Compound	Space group	Theory	Result
MgNiMnO<sub>4</sub>	Imma	r²SCAN+U	ρ 4.67 g/cm³
NaLaTa<sub>2</sub>O<sub>7</sub>	Imma	PBEsol	ρ 7.26 g/cm³; formation energy ΔE<sub>cp</sub> relative to the most competing phases 36 meV atom⁻¹